Relaxed structures from a DFT study of interstitial O near the interface of amorphous Al2O3 on bixbyite In2O3(001)

They can include metastable forms and reference structures, such as a clean host or a free molecule. Learned potentials proposed many of the starting structures, and made any amorphous part.

A periodic cell (Al44In48O139, charge +1, net moment 1 μB), relaxed in r2SCAN:
231
Lattice="10.1571 0 0 0 10.1571 0 0 0 26.5713" pbc="T T T"
O 6.677 4.111 0.044
O 2.103 4.529 0.144
O 3.89 9.346 0.304
In 2.623 7.713 0.945
In 0.167 4.937 0.987
In 7.931 2.7 1.144
In 0.199 9.787 1.052
In 2.736 2.761 1.169
In 5.294 5.399 1.163
In 7.612 7.709 1.163
In 5.252 0.499 1.275
O 9.299 1.215 2.053
O 1.195 6.404 2.098
O 6.318 9.071 2.12
O 4.246 3.967 2.173
O 3.987 6.745 2.288
O 1.709 9.121 2.384
O 3.65 1.299 2.517
O 8.79 4.146 2.456
O 6.752 6.284 2.483
O 9.076 8.635 2.455
O 6.509 1.717 2.576
O 1.381 3.616 2.577
In 7.825 0.104 3.33
In 2.665 5.214 3.283
In 9.979 2.675 3.643
In 0.477 7.73 3.644
In 5.514 7.72 3.65
In 4.927 2.65 3.75
In 2.668 0.113 3.962
In 7.795 5.205 4.03
O 4.005 8.696 4.714
O 8.747 1.269 4.839
O 1.325 1.668 4.751
O 6.458 3.659 4.805
O 3.65 4.126 4.846
O 1.72 6.335 4.841
O 9.092 6.795 4.777
O 6.782 9.168 4.834
O 4.089 1.304 5.23
O 9.23 4.016 5.237
O 6.328 6.42 5.206
O 1.25 9.098 5.18
In 2.586 2.689 6.112
In 0.148 0.477 6.212
In 7.789 2.689 6.234
In 5.244 4.899 6.219
In 0.147 5.582 6.207
In 2.689 7.765 6.176
In 7.75 7.762 6.207
In 5.234 9.969 6.209
O 6.396 1.32 7.188
O 1.324 4.079 7.205
O 4.066 6.404 7.16
O 9.178 9.108 7.156
O 4.243 3.256 7.321
O 1.717 1.281 7.543
O 8.736 6.349 7.544
O 3.646 9.191 7.516
O 9.143 1.729 7.624
O 6.817 4.114 7.567
O 1.295 6.884 7.596
O 6.409 8.722 7.608
In 7.778 0.141 8.398
In 2.532 5.412 8.522
O 4.095 4.027 8.588
In 4.864 7.779 8.744
In 0.516 2.712 8.764
In 9.936 7.804 8.773
In 5.725 2.648 8.877
In 2.709 0.178 9.087
In 7.787 5.24 9.107
O 6.422 6.821 9.833
O 4.071 1.691 9.947
O 9.13 3.656 9.871
O 1.342 8.775 9.879
O 8.737 9.209 9.938
O 6.877 1.236 9.989
O 1.656 4.174 10.019
O 3.619 6.455 9.997
O 1.286 1.381 10.333
O 9.204 6.442 10.33
O 4.112 9.156 10.303
O 6.458 4.066 10.382
In 2.713 2.715 11.311
In 7.846 2.712 11.326
In 0.139 4.899 11.339
In 5.267 5.616 11.275
In 7.734 7.792 11.291
In 2.7 7.87 11.329
In 0.142 10.015 11.301
In 5.204 0.519 11.355
O 4.151 4.059 12.168
O 6.298 9.131 12.245
O 9.231 1.384 12.401
O 1.244 6.458 12.354
O 6.448 1.814 12.643
O 6.818 6.372 12.619
O 9.109 8.779 12.641
O 8.793 4.135 12.685
O 4.043 6.897 12.699
O 1.688 9.227 12.67
O 1.403 3.662 12.779
O 3.631 1.339 12.854
In 7.701 0.145 13.432
In 2.748 5.298 13.392
In 4.943 2.78 13.832
In 0.41 7.76 13.812
In 5.515 7.776 13.94
In 10.027 2.765 13.953
In 7.894 5.34 14.179
In 2.554 0.114 14.285
O 3.923 4.36 14.837
O 8.937 7.009 14.909
O 6.975 9 14.886
O 4.151 9.1 15.013
O 1.077 1.452 15.125
O 6.734 3.611 15.06
O 8.687 1.149 15.208
O 5.795 1.309 15.199
O 2.109 6.317 15.249
O 6.138 6.206 15.28
O 9.366 4.186 15.394
O 1.107 8.943 15.448
Al 7.264 2.042 15.779
Al 7.982 8.1 15.944
Al 4.764 0.22 16.075
Al 10.13 0.205 16.112
Al 5.98 4.752 16.213
O 3.343 1.23 16.341
Al 3.091 5 16.294
O 1.648 3.93 16.462
Al 1.708 7.379 16.655
Al 1.9 2.136 16.776
Al 0.089 4.813 16.769
O 9.117 9.081 16.927
O 4.627 4.115 17.164
O 0.178 6.54 17.263
O 7.438 4.895 17.365
O 7.027 7.656 17.358
O 5.628 9.998 17.532
O 0.59 1.126 17.559
O 7.326 2.113 17.55
O 3.032 6.272 17.593
O 1.426 8.586 17.995
Al 9.831 8.123 18.335
Al 8.002 3.53 18.41
O 9.777 3.993 18.386
Al 7.431 6.32 18.376
O 2.4 2.819 18.545
Al 5.853 8.448 18.479
Al 4.125 3.232 18.588
Al 6.528 0.881 18.698
O 4.173 8.232 18.971
O 5.923 6.509 19.241
Al 0.709 0.715 19.287
Al 3.782 6.422 19.287
Al 2.559 8.764 19.302
O 4.999 1.849 19.386
O 8.742 6.95 19.429
Al 1.067 3.588 19.479
O 6.815 9.438 19.576
O 9.72 9.512 19.632
O 6.899 3.952 19.711
O 4.175 4.587 19.709
O 2.408 0.289 19.78
O 7.696 1.47 20.029
O 2.169 7.254 20.119
O 0.252 2.179 20.225
Al 5.865 5.288 20.6
Al 8.209 9.869 20.648
O 1.785 4.711 20.653
Al 3.906 1.013 20.755
Al 6.467 2.572 20.891
O 4.351 6.341 21.204
Al 8.454 6.805 21.228
Al 1.5 6.309 21.438
O 3.063 2.422 21.534
Al 3.585 4.221 21.482
Al 9.265 2.29 21.632
O 5.529 1.2 21.711
O 7.175 5.746 21.749
O 5.401 3.924 21.778
O 7.859 8.403 21.787
O 3.699 9.482 21.758
O 9.109 0.553 22.045
O 9.944 6.144 21.952
O 7.747 3.01 22.071
Al 3.947 7.731 22.175
O 0.17 3.377 22.615
O 2.31 7.294 22.737
Al 1.867 2.788 22.911
O 1.445 0.913 22.961
Al 6.819 4.216 23.071
O 2.795 4.453 23.076
Al 2.897 10.124 23.184
Al 6.955 8.321 23.331
Al 10.11 0.04 23.399
Al 5.692 1.155 23.445
Al 9.862 4.963 23.376
O 5.207 7.82 23.475
O 0.044 8.525 23.933
O 6.882 10.022 23.99
O 4.085 0.861 24.12
O 6.157 2.698 24.12
O 8.302 4.695 24.124
O 5.899 5.332 24.24
O 7.853 7.317 24.445
O 0.836 5.798 24.49
Al 1.698 7.594 24.47
O 2.507 9.227 24.603
O 1.722 2.977 24.687
O 9.468 1.017 24.798
Al 2.448 4.762 24.932
Al 4.892 6.659 24.858
O 3.163 6.663 25.253
Al 7.885 0.378 25.383
Al 7.41 5.686 25.357
Al 9.377 7.745 25.378
Al 0.484 2.154 25.59
O 4.269 4.385 25.581
Al 3.221 0.36 25.731
Al 5.501 3.015 25.71
O 6.007 6.794 26.293
O 0.861 7.989 26.271
O 8.557 9.151 26.306
O 6.859 1.338 26.413
O 1.595 1.048 26.537
O 4.253 1.875 26.454
O 9.648 3.203 26.542
O 8.779 6.311 26.528

A periodic cell (Al44In48O139, charge +2), relaxed in r2SCAN:
231
Lattice="10.1571 0 0 0 10.1571 0 0 0 26.5713" pbc="T T T"
O 6.674 4.101 0.039
O 2.152 4.524 0.153
O 3.902 9.347 0.304
In 2.636 7.712 0.94
In 0.166 4.937 1.007
In 0.201 9.776 1.05
In 7.941 2.69 1.143
In 2.764 2.728 1.184
In 5.286 5.379 1.156
In 7.613 7.707 1.159
In 5.282 0.493 1.264
O 9.322 1.211 2.06
O 1.209 6.386 2.101
O 6.322 9.059 2.12
O 4.255 3.953 2.208
O 3.986 6.719 2.28
O 1.71 9.11 2.385
O 3.675 1.277 2.519
O 8.806 4.135 2.455
O 6.755 6.265 2.47
O 9.077 8.629 2.461
O 6.53 1.708 2.592
O 1.401 3.606 2.561
In 7.835 0.099 3.347
In 2.688 5.184 3.304
In 10.026 2.652 3.643
In 0.48 7.718 3.639
In 5.514 7.678 3.624
In 4.96 2.622 3.771
In 2.643 0.12 3.957
In 7.798 5.215 4.016
O 3.957 8.619 4.677
O 8.781 1.275 4.849
O 1.377 1.702 4.809
O 6.482 3.66 4.835
O 1.727 6.307 4.84
O 9.102 6.795 4.79
O 6.772 9.111 4.807
O 3.686 4.082 4.894
O 4.097 1.247 5.21
O 9.274 4.048 5.191
O 6.327 6.401 5.219
O 1.238 9.087 5.182
In 5.13 9.772 6.122
In 0.172 0.484 6.215
In 2.727 2.671 6.243
In 7.914 2.811 6.231
In 0.166 5.577 6.223
In 2.643 7.723 6.198
In 7.755 7.762 6.206
In 5.231 4.879 6.25
O 6.625 1.17 6.782
O 1.265 4.028 7.197
O 4.11 6.436 7.179
O 9.191 9.108 7.178
O 5.387 1.368 7.481
O 8.725 6.345 7.544
O 3.579 9.131 7.522
O 1.739 1.273 7.571
O 9.14 1.727 7.641
O 6.797 4.071 7.601
O 1.321 6.8 7.638
O 6.4 8.761 7.61
O 3.991 3.731 7.706
In 7.797 0.139 8.427
In 2.664 5.263 8.45
In 0.518 2.712 8.776
In 4.859 7.791 8.752
In 9.96 7.784 8.772
In 5.481 2.889 8.974
In 2.698 0.173 9.098
In 7.783 5.269 9.113
O 6.423 6.853 9.848
O 6.807 1.339 9.869
O 9.127 3.684 9.87
O 1.335 8.77 9.883
O 3.987 1.77 10.005
O 1.71 4.144 10.004
O 3.637 6.403 9.972
O 8.735 9.219 9.957
O 9.2 6.454 10.337
O 4.099 9.177 10.3
O 1.251 1.372 10.35
O 6.408 4.141 10.397
In 5.199 0.55 11.325
In 7.831 2.719 11.286
In 0.148 4.905 11.322
In 5.247 5.674 11.329
In 7.736 7.809 11.305
In 2.682 7.85 11.303
In 0.137 10.01 11.321
In 2.647 2.693 11.397
O 4.13 4.074 12.179
O 6.29 9.164 12.232
O 1.243 6.459 12.343
O 9.201 1.394 12.388
O 6.428 1.838 12.598
O 6.806 6.407 12.645
O 8.769 4.145 12.663
O 4.026 6.927 12.702
O 9.105 8.785 12.66
O 1.693 9.219 12.669
O 1.365 3.685 12.798
O 3.622 1.342 12.877
In 7.683 0.167 13.43
In 2.737 5.311 13.405
In 4.939 2.794 13.832
In 0.419 7.761 13.819
In 9.991 2.764 13.956
In 5.501 7.801 13.951
In 7.892 5.341 14.178
In 2.546 0.111 14.296
O 3.925 4.38 14.841
O 8.933 7.016 14.907
O 6.981 9 14.88
O 4.148 9.103 15.026
O 1.067 1.459 15.12
O 6.721 3.615 15.06
O 8.681 1.162 15.202
O 5.807 1.297 15.171
O 2.096 6.33 15.245
O 6.128 6.21 15.282
O 9.354 4.198 15.389
O 1.102 8.951 15.453
Al 7.258 2.048 15.784
Al 7.988 8.11 15.95
Al 4.764 0.232 16.075
Al 10.129 0.214 16.115
Al 5.976 4.753 16.225
O 3.346 1.248 16.325
Al 3.087 5.002 16.302
O 1.641 3.937 16.454
Al 1.704 7.384 16.663
Al 1.898 2.145 16.775
Al 0.082 4.817 16.77
O 9.113 9.093 16.932
O 4.622 4.116 17.166
O 0.166 6.549 17.256
O 7.022 7.653 17.35
O 7.436 4.897 17.366
O 7.32 2.119 17.55
O 5.632 10.005 17.526
O 0.593 1.13 17.56
O 3.023 6.276 17.593
O 1.422 8.588 18.001
Al 9.828 8.133 18.344
Al 8.003 3.531 18.415
O 9.777 3.997 18.384
Al 7.433 6.322 18.38
O 2.398 2.826 18.541
Al 5.85 8.451 18.477
Al 4.124 3.233 18.594
Al 6.53 0.883 18.701
O 4.171 8.235 18.963
O 5.924 6.511 19.241
Al 0.711 0.72 19.29
Al 3.781 6.427 19.291
Al 2.559 8.767 19.307
O 5.002 1.851 19.39
O 8.742 6.955 19.432
Al 1.067 3.592 19.482
O 6.817 9.438 19.572
O 9.72 9.517 19.636
O 6.905 3.958 19.717
O 4.176 4.591 19.711
O 2.411 0.293 19.782
O 7.697 1.471 20.029
O 2.172 7.255 20.122
O 0.252 2.183 20.226
Al 5.864 5.29 20.602
O 1.787 4.712 20.658
Al 8.207 9.87 20.653
Al 3.911 1.011 20.761
Al 6.468 2.57 20.893
O 4.357 6.345 21.206
Al 8.457 6.809 21.234
Al 1.502 6.311 21.44
O 3.067 2.423 21.536
Al 3.588 4.221 21.482
Al 9.271 2.287 21.638
O 5.533 1.199 21.718
O 5.404 3.924 21.779
O 7.179 5.74 21.755
O 7.854 8.402 21.792
O 3.703 9.479 21.762
O 9.112 0.55 22.05
O 9.945 6.145 21.958
O 7.749 3.002 22.075
Al 3.951 7.729 22.184
O 0.174 3.375 22.622
O 2.313 7.291 22.743
Al 1.872 2.786 22.913
O 1.448 0.916 22.965
Al 6.826 4.207 23.068
O 2.805 4.455 23.078
Al 2.902 10.127 23.185
Al 6.954 8.317 23.341
Al 10.116 0.037 23.402
Al 9.865 4.96 23.378
Al 5.699 1.154 23.454
O 5.208 7.808 23.49
O 0.049 8.52 23.937
O 6.888 10.02 23.999
O 4.09 0.862 24.124
O 6.148 2.704 24.129
O 8.305 4.688 24.128
O 5.911 5.332 24.232
O 7.861 7.308 24.446
O 0.84 5.789 24.5
Al 1.701 7.603 24.474
O 2.505 9.235 24.606
O 1.735 2.982 24.692
O 9.482 1.012 24.809
Al 2.452 4.766 24.918
Al 4.883 6.641 24.873
O 3.154 6.684 25.268
Al 7.9 0.361 25.389
Al 7.419 5.683 25.364
Al 9.385 7.734 25.381
Al 0.503 2.148 25.592
O 4.245 4.443 25.61
Al 3.233 0.358 25.731
Al 5.457 3.068 25.692
O 6.015 6.781 26.294
O 0.867 7.985 26.277
O 8.571 9.133 26.308
O 6.898 1.301 26.447
O 1.614 1.052 26.546
O 4.273 1.883 26.452
O 9.68 3.214 26.546
O 8.787 6.302 26.534

A periodic cell (Al44In48O139, charge +2), relaxed in r2SCAN:
231
Lattice="10.1571 0 0 0 10.1571 0 0 0 26.5713" pbc="T T T"
O 6.636 4.104 0.043
O 2.109 4.528 0.157
O 3.897 9.378 0.302
In 2.641 7.72 0.917
In 0.149 4.954 1.004
In 0.197 9.78 1.042
In 7.914 2.696 1.115
In 5.279 0.521 1.247
In 2.737 2.75 1.195
In 5.288 5.401 1.185
In 7.603 7.713 1.154
O 9.299 1.217 2.038
O 1.204 6.398 2.096
O 6.316 9.077 2.117
O 4.224 3.989 2.234
O 3.985 6.755 2.292
O 8.777 4.144 2.44
O 1.713 9.111 2.368
O 3.668 1.3 2.51
O 6.752 6.29 2.487
O 9.074 8.633 2.453
O 6.513 1.733 2.588
O 1.388 3.626 2.596
In 7.82 0.103 3.311
In 2.678 5.221 3.308
In 9.96 2.666 3.614
In 0.478 7.726 3.629
In 5.514 7.734 3.641
In 4.936 2.641 3.768
In 2.673 0.092 3.93
In 7.795 5.209 4.021
O 1.302 1.637 4.702
O 4.004 8.69 4.719
O 8.735 1.264 4.829
O 6.446 3.679 4.82
O 1.731 6.334 4.846
O 9.098 6.79 4.774
O 6.782 9.175 4.833
O 3.673 4.125 4.957
O 4.07 1.286 5.206
O 9.228 4.009 5.22
O 6.334 6.436 5.203
O 1.244 9.087 5.165
In 2.524 2.663 6.053
In 0.121 0.455 6.185
In 7.789 2.684 6.213
In 5.255 4.953 6.231
In 0.144 5.577 6.196
In 2.678 7.792 6.184
In 7.753 7.767 6.197
In 5.233 9.971 6.198
O 6.399 1.321 7.178
O 1.315 4.067 7.189
O 4.083 6.471 7.176
O 9.178 9.093 7.157
O 1.651 1.235 7.517
O 8.73 6.338 7.538
O 3.65 9.224 7.521
O 9.12 1.728 7.618
O 3.957 2.723 7.609
O 6.791 4.096 7.552
O 1.295 6.872 7.593
O 6.416 8.733 7.608
O 4.168 4.06 8.062
In 7.785 0.134 8.395
In 2.541 5.403 8.496
In 0.512 2.695 8.745
In 4.875 7.812 8.754
In 9.943 7.799 8.771
In 5.752 2.623 8.873
In 2.711 0.21 9.077
In 7.787 5.242 9.097
O 6.426 6.822 9.839
O 9.142 3.66 9.865
O 1.352 8.777 9.87
O 8.745 9.204 9.938
O 6.888 1.223 9.996
O 4.091 1.748 10.001
O 1.707 4.147 9.984
O 3.633 6.437 9.972
O 1.298 1.383 10.33
O 6.435 4.061 10.347
O 9.209 6.434 10.325
O 4.11 9.183 10.304
In 7.852 2.715 11.322
In 0.159 4.894 11.32
In 5.269 5.62 11.282
In 7.745 7.789 11.294
In 2.701 7.869 11.313
In 0.154 10.011 11.298
In 5.209 0.527 11.378
In 2.707 2.705 11.353
O 4.157 4.066 12.18
O 1.254 6.457 12.337
O 6.306 9.133 12.25
O 9.24 1.384 12.393
O 6.457 1.823 12.646
O 6.819 6.371 12.624
O 9.12 8.775 12.641
O 8.797 4.138 12.671
O 4.048 6.907 12.684
O 1.7 9.226 12.668
O 1.397 3.674 12.771
O 3.638 1.34 12.875
In 7.717 0.148 13.43
In 2.755 5.31 13.394
In 4.95 2.785 13.847
In 0.429 7.758 13.811
In 5.512 7.782 13.94
In 10.027 2.765 13.953
In 7.9 5.333 14.177
In 2.555 0.11 14.298
O 3.92 4.365 14.838
O 8.935 7.019 14.899
O 6.989 8.993 14.881
O 4.158 9.095 15.017
O 1.078 1.457 15.125
O 6.733 3.608 15.069
O 8.691 1.151 15.205
O 5.807 1.294 15.197
O 2.107 6.327 15.242
O 6.138 6.2 15.279
O 9.369 4.196 15.384
O 1.106 8.947 15.45
Al 7.269 2.037 15.786
Al 7.995 8.105 15.956
Al 4.766 0.216 16.083
Al 10.135 0.21 16.117
Al 5.992 4.75 16.232
O 3.346 1.23 16.332
Al 3.091 4.998 16.298
O 1.646 3.931 16.456
Al 1.706 7.379 16.66
Al 1.905 2.139 16.781
Al 0.087 4.811 16.772
O 9.12 9.089 16.935
O 4.629 4.115 17.165
O 0.166 6.545 17.25
O 7.448 4.893 17.371
O 7.03 7.645 17.353
O 5.633 9.99 17.535
O 0.597 1.127 17.563
O 7.33 2.111 17.554
O 3.018 6.267 17.596
O 1.427 8.583 18
Al 9.833 8.133 18.349
Al 8.009 3.522 18.421
O 9.783 3.993 18.386
Al 7.447 6.319 18.385
O 2.405 2.825 18.543
Al 5.855 8.437 18.488
Al 4.131 3.234 18.594
Al 6.532 0.876 18.703
O 4.171 8.224 18.966
Al 0.713 0.719 19.294
Al 3.765 6.422 19.297
O 5.941 6.517 19.251
Al 2.562 8.767 19.308
O 5.005 1.85 19.392
O 8.754 6.955 19.436
Al 1.072 3.591 19.485
O 6.821 9.434 19.577
O 9.723 9.516 19.64
O 6.906 3.954 19.718
O 4.18 4.594 19.709
O 2.414 0.293 19.784
O 7.698 1.469 20.033
O 2.167 7.258 20.126
O 0.254 2.183 20.227
Al 5.867 5.291 20.601
O 1.791 4.717 20.655
Al 8.207 9.867 20.659
Al 3.912 1.015 20.764
Al 6.466 2.569 20.895
O 4.352 6.345 21.207
Al 8.459 6.812 21.237
Al 1.504 6.313 21.448
O 3.067 2.429 21.536
Al 3.589 4.227 21.485
Al 9.268 2.286 21.636
O 5.53 1.203 21.723
O 5.404 3.927 21.779
O 7.186 5.735 21.752
O 7.847 8.401 21.797
O 3.704 9.481 21.767
O 9.947 6.148 21.96
O 9.111 0.55 22.051
O 7.746 2.998 22.08
Al 3.952 7.73 22.192
O 0.17 3.381 22.614
O 2.313 7.296 22.752
Al 1.866 2.791 22.909
O 1.445 0.924 22.955
Al 6.831 4.212 23.066
O 2.794 4.464 23.078
Al 2.899 10.135 23.186
Al 6.939 8.313 23.345
Al 10.117 0.041 23.402
Al 9.864 4.963 23.377
Al 5.696 1.162 23.461
O 5.196 7.797 23.503
O 0.045 8.522 23.932
O 6.879 10.02 23.997
O 4.083 0.875 24.125
O 6.136 2.716 24.136
O 8.308 4.686 24.132
O 5.929 5.343 24.217
O 7.86 7.31 24.444
O 0.833 5.797 24.501
Al 1.694 7.623 24.477
O 2.485 9.261 24.611
O 1.721 2.987 24.688
O 9.477 1.012 24.81
Al 2.425 4.77 24.926
Al 4.861 6.606 24.884
O 3.134 6.724 25.297
Al 7.897 0.351 25.386
Al 7.414 5.695 25.354
Al 9.382 7.733 25.378
Al 0.488 2.158 25.594
O 4.216 4.501 25.594
Al 3.22 0.386 25.731
Al 5.399 3.131 25.664
O 6.007 6.779 26.296
O 0.855 7.996 26.277
O 8.567 9.126 26.304
O 4.255 1.926 26.445
O 6.902 1.268 26.459
O 9.661 3.224 26.543
O 8.777 6.303 26.534
O 1.602 1.07 26.552

A periodic cell (Al44In48O139, charge +2), relaxed in r2SCAN:
231
Lattice="10.1571 0 0 0 10.1571 0 0 0 26.5713" pbc="T T T"
O 6.649 4.109 0.035
O 2.111 4.53 0.152
O 3.898 9.373 0.3
In 2.638 7.726 0.921
In 0.148 4.952 0.998
In 0.199 9.784 1.047
In 7.919 2.697 1.118
In 5.279 0.515 1.248
In 2.737 2.743 1.183
In 5.29 5.405 1.172
In 7.608 7.715 1.157
O 9.303 1.22 2.046
O 1.196 6.405 2.091
O 6.318 9.076 2.12
O 4.233 3.976 2.188
O 3.984 6.755 2.286
O 8.78 4.144 2.443
O 1.714 9.118 2.378
O 3.667 1.293 2.516
O 6.752 6.29 2.483
O 9.075 8.637 2.457
O 6.515 1.728 2.583
O 1.379 3.62 2.573
In 7.824 0.108 3.321
In 2.667 5.221 3.275
In 9.967 2.67 3.625
In 0.48 7.735 3.635
In 5.514 7.734 3.639
In 4.932 2.643 3.746
In 2.672 0.106 3.951
In 7.798 5.211 4.018
O 1.317 1.663 4.731
O 4.007 8.693 4.724
O 8.743 1.269 4.839
O 6.456 3.666 4.806
O 1.724 6.334 4.838
O 9.095 6.797 4.775
O 6.781 9.179 4.837
O 3.653 4.128 4.859
O 4.081 1.309 5.237
O 9.226 4.016 5.228
O 6.327 6.434 5.2
O 1.252 9.097 5.179
In 2.561 2.691 6.085
In 0.144 0.475 6.2
In 7.789 2.69 6.224
In 5.253 4.912 6.188
In 0.142 5.584 6.197
In 2.688 7.76 6.173
In 7.752 7.77 6.198
In 5.231 9.969 6.205
O 6.39 1.326 7.194
O 1.322 4.084 7.202
O 4.062 6.366 7.185
O 9.178 9.111 7.158
O 4.215 3.263 7.336
O 1.717 1.288 7.534
O 8.73 6.349 7.542
O 3.647 9.176 7.519
O 9.139 1.732 7.622
O 6.788 4.119 7.567
O 1.287 6.891 7.59
O 6.409 8.725 7.609
In 7.781 0.138 8.398
In 2.506 5.428 8.527
O 4.006 3.925 8.593
In 4.87 7.781 8.746
In 0.513 2.714 8.759
In 9.931 7.806 8.772
In 5.759 2.64 8.878
In 2.701 0.174 9.076
In 7.785 5.247 9.104
O 6.418 6.822 9.844
O 4.079 1.701 9.935
O 9.127 3.66 9.867
O 1.342 8.775 9.877
O 8.738 9.209 9.942
O 6.884 1.227 9.998
O 1.654 4.177 10.02
O 3.618 6.458 9.991
O 1.292 1.382 10.327
O 9.199 6.443 10.331
O 4.109 9.169 10.305
O 6.451 4.066 10.374
In 2.704 2.709 11.324
In 7.849 2.714 11.33
In 0.135 4.902 11.342
In 5.266 5.617 11.284
In 7.737 7.794 11.299
In 2.696 7.873 11.332
In 0.144 10.016 11.304
In 5.206 0.521 11.363
O 4.146 4.057 12.163
O 6.298 9.133 12.252
O 9.233 1.386 12.399
O 1.243 6.462 12.351
O 6.447 1.818 12.642
O 6.813 6.374 12.631
O 9.112 8.779 12.646
O 8.79 4.136 12.686
O 4.042 6.897 12.694
O 1.692 9.232 12.671
O 3.634 1.337 12.849
O 1.397 3.664 12.778
In 7.707 0.149 13.435
In 2.743 5.299 13.393
In 4.943 2.778 13.841
In 0.42 7.763 13.818
In 5.507 7.778 13.945
In 10.027 2.764 13.959
In 7.894 5.334 14.185
In 2.555 0.116 14.293
O 3.912 4.353 14.831
O 8.931 7.017 14.905
O 6.982 8.991 14.885
O 4.154 9.098 15.013
O 1.078 1.454 15.127
O 6.729 3.606 15.069
O 8.69 1.149 15.208
O 5.806 1.292 15.193
O 2.11 6.323 15.245
O 6.129 6.195 15.283
O 9.365 4.194 15.391
O 1.106 8.946 15.451
Al 7.266 2.037 15.786
Al 7.993 8.107 15.959
Al 4.766 0.214 16.082
Al 10.135 0.208 16.119
Al 5.992 4.745 16.236
O 3.347 1.232 16.329
Al 3.09 4.996 16.295
O 1.645 3.929 16.457
Al 1.708 7.376 16.661
Al 1.904 2.138 16.782
Al 0.087 4.81 16.775
O 9.119 9.088 16.937
O 4.625 4.112 17.161
O 0.168 6.544 17.252
O 7.447 4.89 17.373
O 7.029 7.643 17.354
O 5.631 9.988 17.535
O 0.597 1.126 17.564
O 7.326 2.11 17.553
O 3.019 6.264 17.596
O 1.428 8.583 17.999
Al 9.835 8.13 18.349
Al 8.009 3.519 18.422
O 9.782 3.993 18.389
Al 7.448 6.317 18.386
O 2.405 2.824 18.543
Al 5.855 8.434 18.491
Al 4.13 3.233 18.593
Al 6.53 0.875 18.702
O 4.171 8.221 18.968
Al 0.713 0.718 19.295
Al 3.761 6.42 19.297
O 5.944 6.518 19.254
Al 2.562 8.767 19.308
O 5.005 1.849 19.39
O 8.755 6.955 19.436
Al 1.073 3.59 19.486
O 6.82 9.434 19.577
O 9.724 9.515 19.64
O 6.907 3.954 19.718
O 4.182 4.593 19.707
O 2.414 0.293 19.782
O 7.698 1.47 20.03
O 2.164 7.257 20.124
O 0.255 2.182 20.229
Al 5.867 5.291 20.601
O 1.793 4.717 20.655
Al 8.208 9.867 20.657
Al 3.912 1.015 20.762
Al 6.467 2.569 20.895
O 4.349 6.342 21.207
Al 8.459 6.811 21.237
Al 1.503 6.313 21.447
O 3.068 2.429 21.534
Al 3.591 4.228 21.484
Al 9.269 2.287 21.637
O 5.532 1.202 21.721
O 5.405 3.926 21.778
O 7.185 5.737 21.753
O 7.85 8.401 21.796
O 3.703 9.481 21.762
O 9.947 6.147 21.96
O 9.111 0.55 22.05
O 7.747 2.998 22.079
Al 3.952 7.73 22.188
O 0.172 3.381 22.616
O 2.313 7.296 22.748
Al 1.869 2.791 22.908
O 1.446 0.922 22.955
Al 6.83 4.212 23.066
O 2.797 4.463 23.078
Al 2.899 10.133 23.182
Al 6.944 8.316 23.342
Al 10.117 0.04 23.4
Al 9.864 4.964 23.377
Al 5.697 1.162 23.458
O 5.199 7.802 23.496
O 0.046 8.522 23.932
O 6.881 10.021 23.996
O 4.084 0.873 24.12
O 6.137 2.715 24.134
O 8.307 4.689 24.129
O 5.923 5.343 24.219
O 7.861 7.311 24.444
O 0.835 5.797 24.5
Al 1.695 7.619 24.475
O 2.49 9.256 24.608
O 1.724 2.985 24.688
O 9.478 1.011 24.807
Al 2.432 4.77 24.924
Al 4.867 6.62 24.878
O 3.139 6.717 25.288
Al 7.897 0.354 25.386
Al 7.415 5.692 25.355
Al 9.383 7.736 25.378
Al 0.489 2.156 25.59
O 4.221 4.488 25.597
Al 3.224 0.381 25.727
Al 5.411 3.119 25.671
O 6.01 6.786 26.292
O 0.857 7.999 26.276
O 8.568 9.13 26.306
O 4.258 1.913 26.443
O 1.603 1.067 26.549
O 6.9 1.277 26.454
O 9.661 3.222 26.539
O 8.779 6.305 26.533
